compound; symmetry; system; expt.; method; result
Ti2SnAsTe2; #115; -; -; rVV10; "density of states within about 0.4 eV of the Fermi energy 0.746 states/eV per atom; ω_max(Γ) of the simulation cell 236.3 cm⁻¹"
Ti2NbAl9; #69; -; -; BEEF-vdW; "density of states within about 0.4 eV of the Fermi energy 0.371 states/eV per atom; G_VRH 97.18 GPa; polycrystalline Young's modulus (Hill) 227.6 GPa; ω_max(Γ) of the simulation cell 373.8 cm⁻¹; Poisson's ratio from the Hill-averaged bulk and shear moduli 0.171; longitudinal acoustic velocity (polycrystalline average) 8.073 km/s"
Ga2BNP2; #8; -; -; optPBE-vdW; E_form -0.33 eV atom⁻¹
HfTi2GeO8; #10; -; -; DFT-PBEsol; cell volume per atom 10.6 Å³/atom
Na3LaO3; Pm-3m; -; -; OFR2; cell volume per atom 16.2 Å³/atom
SiC; #58; -; SiC (3C, F-43m): smallest direct gap = 6.0 eV (298 K); GW (G₀W₀@HSE06); calculated lowest direct band-gap energy E_dir 2.821 eV
ZrS2; #166; -; -; r2SCANh; calculated lowest direct band-gap energy E_dir 2.473 eV
Sc3Sb2Se; #71; -1.2% uniaxial strain along [100]; -; r2SCAN+SOC; cell volume per atom 23.6 Å³/atom